| compound | system | method | remark | result |
|---|---|---|---|---|
| intermediate species in the vapor-phase ligand exchange of TiH₃Cl with BH₃ producing TiH₄ and BH₂Cl | S = 0, new bonds formed and old bonds not yet broken | PW6B95-D3(BJ)//ωB97X-D3(BJ) | not checked against measurements | enthalpy at 298 K relative to the separated reactants -93.9 kJ/mol |
| chlorine-treated α-Al₂O₃(0001) carrying 5.1 terminal Cl/nm² and 5.1 bridging OH/nm² | reaction O-H* + Ta(NMe2)5 → O-Ta(NMe2)4* + HNMe2 (first ligand exchange), 1.37 nm² supercell | ωB97M-V//r2SCAN+rVV10 | not checked against measurements | adsorption energy before reaction (negative if bound) -0.63 eV; reaction energy (from the separated reactants to the separated products, at the best site found) 0.31 eV |
| amorphous In-Ga-Zn oxide (In:Ga:Zn = 5:1:3) | O atom (bonded to 3 In and 1 Zn at 2.00 to 2.27 Å), defect-free, quenched sample 6 | r2SCAN with semicore states | such values missed their lab check; a learned potential made the glass | quadrupole coupling C_Q of ¹⁷O -2.15 MHz |
| (101) surface of α-cristobalite SiO₂ with a single-silanol density of 4.9 nm⁻² | O atom (in C9H17N2O3Zr; bonded to H and O; donating an H bond to O) of the adsorbed product of the step O-Zr(C5H5)(NMe2)2* + O3 → O-Zr(C5H5)(NMe2)(NMeCH2-OOOH)* (earlier: ZrCp(NMe2)3 binds at O-H and loses NMe2 as HNMe2), coverage = 0.61/nm2 | r2SCAN ΔSCF on r2SCAN+rVV10 geometries | not checked against measurements; the product may have lower forms | initial-state part of the O 1s shift (relative to O bonded to O in gaseous O3) -1.22 eV |
| 3C-gallium phosphide | Ni in an interstitial position (Niᵢ), in the lowest-energy configuration along its migration path | HSE06 | not checked against measurements | relaxation volume (charge 0) 5.8 Å³ |
| amorphous Ga-Zn mixed oxide with a molar Ga-to-Zn ratio of 1:2 | Zn atom (bonded to 4 O at 1.93 to 2.06 Å), melt-quench model no. 4, without defects | LAK on r2SCAN geometries | such values missed their lab check; a learned potential made the glass; the sign means little, as η is near 1 | quadrupole coupling C_Q of ⁶⁷Zn -17.5 MHz |
| clean W(110) surface | band of the C-O stretch of CO bonded to Mo (the 3rd highest in wavenumber of 3 such; one mode per cell) at the reacting site after the step Mo(CO)6 → Mo(CO)5* + CO*, 1.1 nm² surface cell | r2SCAN+rVV10 | such values missed their lab check in r2SCAN+rVV10; the product may have lower forms | harmonic wavenumber 2016 cm-1 |
| silicon-I | substitutional Cd (Cd_{Si}), N↑ − N↓ equivalent to 2 μB at q = 0 and 1 μB at q = -1 | DD-r2SCAN | the spin is unsure; the carrier changes its orbital on the way; from an extrapolated curve; such barriers missed their lab check, and real ones can be far lower | classical capture barrier from the configuration-coordinate curves (hole capture at charge -1) 0.52 eV |